Task: estimate the scalar-relativistic PBE0 result for a free pair of neutral tellurium and barium atoms (for the lowest-energy unrestricted determinant found) (remark: unlike r2SCAN's).
Answer: net number of unpaired spins (0.6 Å apart) 4

Q: What does scalar-relativistic r2SCAN give for a free pair of neutral yttrium and rhodium atoms (for the lowest-energy unrestricted determinant found)?
A: The net number of unpaired spins (0.3 Å apart) is 2, the net number of unpaired spins (0.45 Å apart) is 2, the net number of unpaired spins (0.5 Å apart) is 2, the net number of unpaired spins (0.6 Å apart) is 2, the net number of unpaired spins (0.7 Å apart) is 2 and the net number of unpaired spins (0.8 Å apart) is 0.00.

Q: What does scalar-relativistic r2SCAN give for a free pair of neutral chlorine and thallium atoms (for the lowest-energy unrestricted determinant found)?
A: The net number of unpaired spins (0.7 Å apart) is 0.00, the net number of unpaired spins (0.8 Å apart) is 0.00, the net number of unpaired spins (0.9 Å apart) is 0.00, the net number of unpaired spins (1 Å apart) is 0.00, the net number of unpaired spins (1.1 Å apart) is 0.00 and the net number of unpaired spins (1.2 Å apart) is 0.00.

Q: What does scalar-relativistic CCSD(T) give for an isolated pair of neutral N and Nb atoms (lowest electronic state found, spin-unrestricted) (remark: less sure, as one determinant describes the pair poorly; unlike r2SCAN's)?
A: The net number of unpaired spins (0.8 Å apart) is 2.

Task: estimate the scalar-relativistic ωB97M-V result for a free pair of neutral strontium and technetium atoms (for the lowest-energy unrestricted determinant found) (remark: unlike r2SCAN's).
Answer: net number of unpaired spins (0.35 Å apart) 3

Task: estimate the scalar-relativistic r2SCAN result for a free pair of neutral gallium and indium atoms (for the lowest-energy unrestricted determinant found) (remark: spin-contaminated, so the true ground state's may differ).
Answer: net number of unpaired spins (0.35 Å apart) 0.00

Q: What does scalar-relativistic Hartree-Fock give for an isolated pair of neutral F and Zr atoms (lowest electronic state found, spin-unrestricted) (remark: unlike r2SCAN's)?
A: The net number of unpaired spins (1.2 Å apart) is 1, the net number of unpaired spins (1.5 Å apart) is 1 and the net number of unpaired spins (1.6 Å apart) is 1.

Q: What does scalar-relativistic MP2 give for a free pair of neutral niobium and rhodium atoms (for the lowest-energy unrestricted determinant found) (remark: less sure, as one determinant describes the pair poorly; unlike r2SCAN's)?
A: The net number of unpaired spins (2 Å apart) is 0.00.

Task: estimate the scalar-relativistic r2SCAN result for a free pair of neutral tin and lead atoms (for the lowest-energy unrestricted determinant found).
Answer: net number of unpaired spins (1.6 Å apart) 0.00, net number of unpaired spins (1.8 Å apart) 0.00, net number of unpaired spins (2 Å apart) 0.00, net number of unpaired spins (2.2 Å apart) 2 and net number of unpaired spins (2.4 Å apart) 2

Task: estimate the scalar-relativistic Hartree-Fock result for a free pair of neutral lithium and lutetium atoms (for the lowest-energy unrestricted determinant found) (remark: unlike r2SCAN's).
Answer: net number of unpaired spins (0.15 Å apart) 6

Task: estimate the scalar-relativistic ωB97M-V result for a free pair of neutral silicon and lanthanum atoms (for the lowest-energy unrestricted determinant found) (remark: unlike r2SCAN's).
Answer: net number of unpaired spins (0.25 Å apart) 5 and net number of unpaired spins (0.3 Å apart) 5

Q: What does scalar-relativistic ωB97M-V give for a free pair of neutral iron and tin atoms (for the lowest-energy unrestricted determinant found) (remark: unlike r2SCAN's)?
A: The net number of unpaired spins (0.3 Å apart) is 2, the net number of unpaired spins (0.5 Å apart) is 0.00, the net number of unpaired spins (0.7 Å apart) is 0.00, the net number of unpaired spins (1 Å apart) is 2 and the net number of unpaired spins (1.2 Å apart) is 2.

Q: What does scalar-relativistic MP2 give for a free pair of neutral vanadium and rhodium atoms (for the lowest-energy unrestricted determinant found) (remark: less sure, as one determinant describes the pair poorly; unlike r2SCAN's)?
A: The net number of unpaired spins (1.6 Å apart) is 0.00 and the net number of unpaired spins (1.8 Å apart) is 0.00.

Q: What does scalar-relativistic CCSD(T) give for a free pair of neutral calcium and thallium atoms (for the lowest-energy unrestricted determinant found) (remark: unlike r2SCAN's)?
A: The net number of unpaired spins (0.5 Å apart) is 1 and the net number of unpaired spins (2.6 Å apart) is 1.

Q: What does scalar-relativistic MP2 give for an isolated pair of neutral Si and Mo atoms (lowest electronic state found, spin-unrestricted) (remark: unlike r2SCAN's)?
A: The net number of unpaired spins (1.6 Å apart) is 2, the net number of unpaired spins (1.8 Å apart) is 2 and the net number of unpaired spins (2 Å apart) is 0.00.

Q: What does scalar-relativistic PBE0 give for a free pair of neutral selenium and tellurium atoms (for the lowest-energy unrestricted determinant found) (remark: unlike r2SCAN's)?
A: The net number of unpaired spins (0.35 Å apart) is 2, the net number of unpaired spins (0.4 Å apart) is 2 and the net number of unpaired spins (0.6 Å apart) is 2.

Q: What does scalar-relativistic ωB97M-V give for a free pair of neutral neon and sodium atoms (for the lowest-energy unrestricted determinant found) (remark: unlike r2SCAN's)?
A: The net number of unpaired spins (0.1 Å apart) is 1, the net number of unpaired spins (0.45 Å apart) is 1 and the net number of unpaired spins (0.5 Å apart) is 1.

Q: What does scalar-relativistic Hartree-Fock give for a free pair of neutral lithium and zirconium atoms (for the lowest-energy unrestricted determinant found) (remark: unlike r2SCAN's)?
A: The net number of unpaired spins (1.3 Å apart) is 3, the net number of unpaired spins (1.4 Å apart) is 3 and the net number of unpaired spins (1.5 Å apart) is 3.

Task: estimate the scalar-relativistic MP2 result for a free pair of neutral niobium and lutetium atoms (for the lowest-energy unrestricted determinant found) (remark: less sure, as one determinant describes the pair poorly; unlike r2SCAN's).
Answer: net number of unpaired spins (2.2 Å apart) 6

Q: What does scalar-relativistic r2SCAN give for an isolated pair of neutral Sc and Kr atoms (lowest electronic state found, spin-unrestricted) (remark: spin-contaminated, so the true ground state's may differ)?
A: The net number of unpaired spins (3.5 Å apart) is 1.

Task: estimate the scalar-relativistic LDA result for a free pair of neutral iodine and iridium atoms (for the lowest-energy unrestricted determinant found) (remark: unlike r2SCAN's).
Answer: net number of unpaired spins (0.4 Å apart) 0.00

Task: estimate the scalar-relativistic MP2 result for an isolated pair of neutral Si and Lu atoms (lowest electronic state found, spin-unrestricted) (remark: unlike r2SCAN's).
Answer: net number of unpaired spins (2.2 Å apart) 3

Q: What does scalar-relativistic r2SCAN give for a free pair of neutral neon and silicon atoms (for the lowest-energy unrestricted determinant found)?
A: The net number of unpaired spins (0.8 Å apart) is 2, the net number of unpaired spins (0.9 Å apart) is 2, the net number of unpaired spins (1 Å apart) is 2, the net number of unpaired spins (1.1 Å apart) is 2, the net number of unpaired spins (1.2 Å apart) is 2 and the net number of unpaired spins (1.3 Å apart) is 2.

Q: What does scalar-relativistic LDA give for a free pair of neutral nitrogen and chlorine atoms (for the lowest-energy unrestricted determinant found) (remark: unlike r2SCAN's)?
A: The net number of unpaired spins (0.1 Å apart) is 0.00 and the net number of unpaired spins (0.125 Å apart) is 0.00.

Q: What does scalar-relativistic MP2 give for a free pair of neutral helium and rhenium atoms (for the lowest-energy unrestricted determinant found) (remark: unlike r2SCAN's)?
A: The net number of unpaired spins (1 Å apart) is 1.

Task: estimate the scalar-relativistic r2SCAN result for an isolated pair of neutral Ga and Sn atoms (lowest electronic state found, spin-unrestricted).
Answer: net number of unpaired spins (2.4 Å apart) 3

Task: estimate the scalar-relativistic r2SCAN result for an isolated pair of neutral F atoms (lowest electronic state found, spin-unrestricted).
Answer: net number of unpaired spins (0.7 Å apart) 0.00, net number of unpaired spins (0.8 Å apart) 0.00, net number of unpaired spins (0.9 Å apart) 0.00, net number of unpaired spins (1 Å apart) 0.00, net number of unpaired spins (1.1 Å apart) 0.00 and net number of unpaired spins (1.2 Å apart) 0.00

Task: estimate the scalar-relativistic LDA result for a free pair of neutral potassium and tellurium atoms (for the lowest-energy unrestricted determinant found) (remark: unlike r2SCAN's).
Answer: net number of unpaired spins (0.6 Å apart) 1

Q: What does scalar-relativistic r2SCAN give for an isolated pair of neutral Ge and As atoms (lowest electronic state found, spin-unrestricted)?
A: The net number of unpaired spins (0.25 Å apart) is 1, the net number of unpaired spins (0.3 Å apart) is 1, the net number of unpaired spins (0.35 Å apart) is 1, the net number of unpaired spins (0.4 Å apart) is 1, the net number of unpaired spins (0.45 Å apart) is 3 and the net number of unpaired spins (0.5 Å apart) is 1.

Q: What does scalar-relativistic LDA give for a free pair of neutral tellurium and lutetium atoms (for the lowest-energy unrestricted determinant found) (remark: unlike r2SCAN's)?
A: The net number of unpaired spins (1 Å apart) is 1 and the net number of unpaired spins (1.3 Å apart) is 1.

Q: What does scalar-relativistic r2SCAN give for a free pair of neutral beryllium and yttrium atoms (for the lowest-energy unrestricted determinant found)?
A: The net number of unpaired spins (1.4 Å apart) is 1, the net number of unpaired spins (1.5 Å apart) is 1, the net number of unpaired spins (1.6 Å apart) is 1, the net number of unpaired spins (1.8 Å apart) is 1, the net number of unpaired spins (2 Å apart) is 3 and the net number of unpaired spins (2.2 Å apart) is 3.

Task: estimate the scalar-relativistic r2SCAN result for a free pair of neutral fluorine and krypton atoms (for the lowest-energy unrestricted determinant found).
Answer: net number of unpaired spins (1 Å apart) 1, net number of unpaired spins (1.1 Å apart) 1, net number of unpaired spins (1.2 Å apart) 1, net number of unpaired spins (1.3 Å apart) 1, net number of unpaired spins (1.4 Å apart) 1 and net number of unpaired spins (1.5 Å apart) 1